* Ru(dmbd)(CO)3 adsorbed on Ru(10-15) precovered with 5.9 NH per nm², 1.69 nm² cell, dmbd: 2,3-dimethylbutadiene: r2SCAN+rVV10//rev-vdW-DF2 (remark: the same calculation in rev-vdW-DF2 missed its lab check on clean surfaces; the layer rearranges into a higher form than its reference, and a lower one may exist; an adsorbed state may be short-lived; it may split as it lands; the search may have missed a lower arrangement of the layer) change in adsorption energy from the clean surface (positive if weaker) 2.04 eV
* RhH(CO)$_{4}$ on CO-precovered Rh(111) (7.9 CO/nm²), simulation cell of 1.01 nm² in the surface plane: RPBE//rev-vdW-DF2 (remark: the same calculation in rev-vdW-DF2 missed its lab check on clean surfaces; a bond is so stretched that an adsorbate may be little more than its pieces; a ligand is bound by another atom than usual; a pose with a barely broken bond is lower; an adsorbed state may be short-lived; it may split as it lands) change in adsorption energy from the clean surface (positive if weaker) 2.07 eV
* MoH2Cp2 adsorbed on Mo(110) precovered with 4.6 H per nm², simulation cell of 1.75 nm² in the surface plane: rev-vdW-DF2 (remark: this method missed its lab check on clean surfaces; an adsorbate's ring lies on the surface, and has nearly left its metal; an adsorbed state may be short-lived; it may split as it lands) change in adsorption energy from the clean surface (positive if weaker) 0.14 eV
* HCOOH on acac-precovered Ir(111) (3.1 acac/nm²), 1.61 nm² cell, acac: acetylacetonate: RPBE//rev-vdW-DF2 (remark: the same calculation in rev-vdW-DF2 missed its lab check on clean surfaces; the layer rearranges into a lower form than its reference; the layer has a lower arrangement that the search missed; the search may have missed a lower arrangement of the layer; the clean surface's cell may differ in width; it binds differently on the clean surface) change in adsorption energy from the clean surface (positive if weaker) -0.25 eV
* Co(iPr-amd)2 adsorbed on Co/Si-terminated CoSi(100) precovered with 3.8 I per nm², 1.56 nm² cell, iPr-amd: N,N'-diisopropylacetamidinate: rev-vdW-DF2 (remark: this method missed its lab check on clean surfaces; close to its periodic image, so may depend on the cell's size; the search may have missed a lower arrangement of the layer; the clean surface was searched harder than the layer; it binds differently on the clean surface) change in adsorption energy from the clean surface (positive if weaker) 2.32 eV